DFT results

Calculations on K2Cu4Nb2TeSe7 (space group P1) (close pair) with CHGNet 0.3.0 (machine-learned potential) yield a pairwise interaction energy ΔE_int (positive = repulsive) of -0.001 eV.
Calculations on Pt substituting for Ni in FeNiAs (space group P-62m) (1 in 9) with MACE-MPA-0 (machine-learned potential) (remark: not the ground state) yield a substitution energy E_sub of 0.37 eV.
With DFT (PBEsol), we obtain for Cd substituting for Al in In4AlAs4Sb (space group I-4m2) (1 in 5) a substitution energy E_sub of 0.89 eV.
Calculations on Pt substituting for Ru in L12 NbRu3 (space group Pm-3m) (1 in 24) with DFT (r2SCAN) yield a length of lattice vector a of 3.875 Å, an average of the 12 shortest interatomic distances from the doping site of 2.762 Å and a lattice volume change on a per-atom basis of 0.233 %.